First-principles data

| Formula | Space group | System | Functional | Remark | Result |
|---|---|---|---|---|---|
| PtAg2Cu4 | R3m | (11-20) surface, 6.8 Å film | EAM (force field) | - | E_surf 1.60 J/m² |
| Sc₈CN₃S₃ | R3̄m | neutral vacancy on the nitrogen sublattice, 30-atom supercell, referenced to the pure elements | hybrid DFT (HSE06) | doubtful: it includes the strain energy of another functional's geometry | formation enthalpy 4.42 eV |
| lead cadmium sulfide Pb₃CdS₄ | Imm2 | (1 0 0) surface plane, d_slab = 4.1 Å | HSE12+SOC | doubtful: it includes the strain energy of another functional's geometry | E_surf 0.11 J/m² |
| Hf-Mo-Pd compound Hf₂MoPd | P4/mmm | - | DFT (r2SCAN) | - | unit-cell parameter a 3.323 Å; c 6.541 Å |
| La2Pd3TiSn4 | C222 | - | DFT (r2SCAN) | - | density of states within about 0.4 eV of the Fermi energy 0.499 states/eV per atom |
| ordered CuGa₀.₅Al₀.₅S₂ | I4̄2m | substitutional arsenic on the sulfur site, sublattice concentration 1/16 | r2SCAN+D4 | - | calculated largest energy gap near the Fermi level 1.005 eV; calculated HOMO-LUMO gap 0.000 eV |
| ordered Hf₀.₅Zr₀.₅B₂(112̄0) slab | P6/mmm | d_slab = 7.9 Å | WC | doubtful: it includes the strain energy of another functional's geometry | E_surf 3.83 J/m² |
| orthorhombic WP | - | substitutional bromine on the phosphorus site, sublattice concentration 1/16 | HSE12s+SOC | - | density of states within about 0.4 eV of the Fermi energy 0.387 states/eV per atom |
| MnPtSe₂S₂ | P2/m | - | hybrid DFT (HSE06) | not the ground state; doubtful: it includes the strain energy of another functional's geometry | energy of mixing ΔE_mix (reference states: MnPtSe₄ and MnPtS₄, both in space group P2/m) 8.939 meV atom⁻¹ |
| Li2CuSn2 | - | (001) film, about 10 Å thick, with Ag for the outermost Li | hybrid DFT (HSE06) | doubtful | density of states within about 0.2 eV of the Fermi energy 0.347 states/eV per atom |
| Hf2TiSiO8 | I-4m2 | Bi substituting for Ti, 1 in 4 | hybrid DFT (HSE06) | doubtful: it includes the strain energy of another functional's geometry | substitution energy E_sub 8.96 eV |
| EuTiO₃Cl | - | film with its surfaces parallel to the (100) planes, with a thickness of about 9 Å | DFT (r2SCAN) | - | net spin moment 1.00 μ_B/atom |
| yttrium zirconium selenide YZrSe₃ | P1̄ | - | DFT (r2SCAN) | - | unit-cell parameter a 3.887 Å; b-axis lattice constant 7.808 Å; c 8.077 Å |
| MgGaAlSeS₂Te | P1 | - | hybrid DFT (HSE06) | - | calculated E_gap 2.99 eV |
| ordered MoS₁.₇₅Te₀.₂₅ | P3m1 | neutral vacancy on the sulfur sublattice (site 1 of 7), 36-atom supercell, referenced to the pure elements | MACE-MPA-0+D3(BJ) (machine-learned potential) | - | formation enthalpy 3.01 eV |
| Ta-W-Mo compound TaWMo₅ | I4mm | neutral tantalum on the molybdenum site (site 5 of 5), 35-atom supercell, referenced to the pure elements | hybrid DFT (HSE06) | doubtful: it includes the strain energy of another functional's geometry | formation enthalpy -0.07 eV |